Calculated properties

rev-vdW-DF2 gives the reaction CHCHCH(O)CHCCC* → CCHCH(O)CHCCC* + H* on Ru(10-11) a breaking C-H bond distance at the TS of 1.60 Å, an imaginary frequency of the transition state (magnitude, rigid slab) of 671 cm^-1, a net Bader charge on the adsorbate in the activated complex of -1.97 e and a ΔE_ZPE‡ for the forward reaction of -0.09 eV.

r2SCAN+rVV10 gives the etch step (*O)3SiF + COF2(g) → (*O)2SiF2 + *OCOF (COF2 breaking the Si-O back bond) on OH-terminated SiO2(101) (α-cristobalite, single silanols, 4.9 OH nm⁻²) (1.63 nm² slab model) (remark: charges from the smooth valence density) a total Bader charge of the gas-derived atoms at the transition state of -0.31 e and a total Bader charge of the gas-derived atoms in the adsorbed product state of -0.28 e.

LAK on r2SCAN geometries gives an O atom (bonded to 2 In and 1 Ga; 2.85 Å from the defect) at an O vacancy holding two H (charge +2; as one H on metal and a hydroxyl; the missing O was bonded to 2 Ga and 1 Zn; nearest metals Ga at 1.8 Å, Ga at 1.9 Å, Zn at 2.5 Å, Zn at 3.9 Å and Ga at 3.9 Å) in InGaZnO4 in the amorphous state (remark: such values missed their lab check; a learned potential made the glass) an electric quadrupole coupling constant C_Q of the O-17 nucleus of 4.32 MHz.

G0W0 from r2SCAN + r2SCAN relaxation energies predicts that Se on O's site in α-Al2O3 in R-3c (remark: an unsure finite-size correction; the host's gap may be too narrow; not converged with the cell's size; not checked against measurements) has a transition level (4+/5+) above Ev of 1.60 eV.

r2SCAN+rVV10 gives Ga,F-codoped t-Hf0.5Zr0.5O2 (P42/nmc) with 3.12% Ga on the cation sublattice and 1.56% F on the anion sublattice (zero pressure, one Zr16Hf15GaO63F SQS) (remark: not checked against measurements) a shortest edge length of the pseudo-cubic unit cell of 5.063 Å, an intermediate pseudocubic lattice parameter of 5.064 Å and a maximum pseudocubic lattice parameter of 5.198 Å.

r2SCAN+rVV10 gives the etch step (*Si)2(*SiH)CH + HCl(g) → (*Si)(*SiH)CH2 + *SiCl (HCl breaking the C-Si back bond; C in place of the reacting Si atom) on Si(100)-(2×1):H with one H per dimer atom (1.18 nm² slab model) (remark: its k-points omit Γ, so the gap may be too wide) a theoretical HOMO–LUMO gap of the thin slab before the step, including surface states of 1.65 eV, a theoretical band gap of the thin slab at the transition state, including surface states of 1.60 eV and a theoretical thin-slab energy gap with the products still on the surface, taking surface states into account of 1.75 eV.

PBE0-D3(BJ)//ωB97X-D3(BJ) gives the gas-phase ion-pair formation e⁻ + Fe(CO)3(SMe2) → Fe(CO)2(SMe2)⁻ + CO⁺ + e⁻ (remark: not checked against measurements; a ground state's spin is unsure) an Eth (thermochemical, 0 K) of 14.78 eV.

HSE06 gives an N dangling bond (backed by two Si) near the interface of nitrided SiO2 on Si0.75Ge0.25(110) strained to Si (0.3 Å into the amorphous SiO2 from interface 2, total charge 0, reaction: N-H → bare N + H in a nearby bond) (remark: one path at one site in one model; the bonds that change differ from those named; not checked against measurements) a forward energy barrier of 3.19 eV.

LDA gives parallel-stacked bilayer MoS2 along the AbA BcB → AbA CaC sliding path (compressed along the stacking direction at 0.5 GPa, stacking written bottom first, anions in caps) (remark: not checked against measurements) a lattice constant (fixed at the monolayer value) of 3.120 Å, a change in electrostatic potential difference across the slab (vacuum above minus vacuum below) of 187.3 mV, a switchable 2D sheet polarization (half the size of the change in dipole per area normal to the plane) of 0.829 pC/m, a sliding activation barrier Ea of 23.35 meV per unit cell, an area-normalized sliding barrier of 2.769 meV/Å^2 and a maximum interlayer shear stress of 785 MPa.

PBEsol on rescaled r2SCAN geometries gives Va_Al^{0} in rhodium aluminide (RhAl) in Pm-3m (Al chemical potential set to that of the pure element) (remark: not checked against measurements) an E_f of 2.15 eV.

HSE06 ΔSCF on r2SCAN geometries gives an In atom (neighbours O at 2.01, 2.06, 2.12, 2.25 and 2.29 Å; nearest metal Zn at 3.02 Å; 2.56 Å from the defect) at interstitial H (charge +1; as a hydroxyl; nearest metals Zn at 2.3 Å, In at 2.6 Å, In at 2.7 Å, In at 2.8 Å and In at 2.8 Å) in indium zinc oxide (amorphous, 2 In per 1 Zn) (remark: not checked against measurements; a learned potential made the glass; without the cell's charged background, about 0.2 eV higher per unit of positive charge) a ΔEB(In 3d) with respect to the pristine-film In average of 0.02 eV.

ωB97M-V//ωB97X-D3(BJ) predicts that the ionizing collision of an electron with a free SnClI3 molecule producing SnClI2 + I⁺ + 2e (remark: not checked against measurements) has an Eth (thermochemical, 0 K) of 12.56 eV.

optB88-vdW//rev-vdW-DF2 gives AlClI3* → AlI3* + Cl* on the Al-terminated θ-CuAl2(001) surface (remark: the same calculation in rev-vdW-DF2 missed its lab check; an adsorbate has partly split; no saddle was found on the path; the top lies below the separated reactants or products) an Ea along the proposed path (from the adsorbed reactant) of -0.07 eV.

r2SCAN+rVV10//rev-vdW-DF2 predicts that Al(N(CH3)2)2Br on Al-terminated Al3Ti(110) (remark: the same calculation in rev-vdW-DF2 missed its lab check) has an E_ads (negative if bound) of -3.03 eV and a formation energy relative to Al(s), HBr(g), CH4(g), NH3(g) and H2(g) of -0.39 eV.

HSE06 predicts that chlorine incorporated in place of oxygen in an amorphous oxide of In, Ga and Zn in the atomic ratio 1:1:2 (oxygen position formerly bound to zinc at 1.93, 2.01 and 2.11 Å and indium at 2.08 Å, Fermi level at the bottom of the conduction band, relative to half a molecule each of Cl2 and O2) (remark: a learned potential made the glass; not checked against measurements; one site in one model; the ion has left its site, so it's more like an interstitial near a neutral vacancy) has an energy required to form the defect in charge state -1 of 1.92 eV.

HISS gives interstitial H in amorphous Ga-Zn oxide (Ga:Zn = 2:1) (mean over samples) (remark: a learned potential made the glass; the activation energy is too high, to judge by measurements) an effective long-range hopping barrier with the deepest site as energy zero, charge +1 of 1.50 eV.

B3LYP-D4/C-PCM with no outer waters gives the TiOCl3(OH)²⁻ ion in water solution (five-coordinate, distorted square pyramid, S = 0) a bond distance d(O–H) for the H with the most positive atomic charge of 0.969 Å, a zero-point energy of 48.6 kJ mol⁻¹ and a CN_Ti of 5.

CCSD(T)//ωB97X-D3(BJ) predicts that the gas-phase dissociation Ti(NMe2)(OH)2 → Ti(OH)2 + NMe2 (remark: not checked against measurements) has a ΔE_diss(0 K) of 3.75 eV.

HSE06 (relaxed in HSE06) predicts that F on O's site in amorphous In-Ga-Zn oxide (In:Ga:Zn = 2:2:1) (at an O site originally bonded to Zn at 1.98 Å, Zn at 1.99 Å, In at 2.13 Å, In at 2.33 Å) (remark: a learned potential made the glass; not checked against measurements; one site in one model) has a transition level (-/+) below Ec of -0.28 eV.

DD-r2SCAN predicts that Va_Si in hafnium(IV) silicate (HfSiO4) in I41/amd (net magnetization 2 μB (q = -2), 1 μB (q = -3)) (remark: one charge is never the lowest (negative U); the spin is unsure) has a mass-weighted displacement ΔQ between charge states -2 and -3 of 4.62 amu^½ Å and a largest atomic displacement between the -2 and -3 charge states of 0.27 Å.

r2SCAN predicts that an O atom (bonded to 2 In and 2 Zn; 3.68 Å from the defect) at an O vacancy (charge +2; the missing O was bonded to 1 In and 3 Zn; nearest metals Zn at 2.0 Å, Zn at 2.2 Å, In at 2.4 Å, Zn at 2.7 Å and Zn at 3.3 Å) in indium zinc oxide (amorphous, 1 In per 2 Zn) (remark: not checked against measurements; a learned potential made the glass; includes a lasting rearrangement of the glass; without the cell's charged background, about 0.2 eV higher per unit of positive charge; with the core hole its sign may differ) has an O 1s BE shift (initial state only) vs. mean O BE of the defect-free film of -0.04 eV and an initial-state O 1s core-level binding energy shift relative to the same atom in the defect-free structure of -0.01 eV.

r2SCAN predicts that a Ga atom (bonded to 4 O; 3.84 Å from the defect) at interstitial H (charge +1; as a hydroxyl; nearest metals Ga at 2.4 Å, Zn at 2.5 Å, Zn at 2.5 Å, Zn at 2.6 Å and Zn at 2.8 Å) in amorphous Ga-Zn oxide (Ga:Zn = 1:2) (remark: such values missed their lab check; a learned potential made the glass; includes a lasting rearrangement of the glass) has a ⁷¹Ga quadrupolar coupling constant C_Q of 8.6 MHz and an EFG tensor asymmetry of 0.40.

RPBE//rev-vdW-DF2 predicts that CH3* → CH2* + H* on the Si-terminated CoSi2(111) surface (remark: not checked against measurements) has a reaction energy at infinite separation of the adsorbed species of 0.43 eV.

r2SCAN-D4//ωB97X-D3(BJ) gives the gas-phase ion-pair formation e⁻ + SnCl3(OSiMe3) → SnCl2(OSiMe3)⁺ (rearranged) + Cl⁻ + e⁻ (remark: not checked against measurements) an Eth (thermochemical, 0 K) of 6.83 eV.